At the ωB97X-D3(BJ) level, gaseous HfCp(NH2)⁻ (doublet, anion of: amido(cyclopentadienyl)hafnium) shows a shortest center-to-ligand Hf-C distance of 2.459 Å, a center-to-ligand d_max(Hf–C) of 2.617 Å, a Hf–N distance of 2.069 Å and a θ(Cp-Hf-N) of 173 °.

According to PBEsol on r²SCAN geometries, an Al atom inserted into amorphous MgSiO3 (Fermi level at mid-gap) (remark: not checked against measurements; a learned potential made the glass) has a ground-state charge state of 3 e.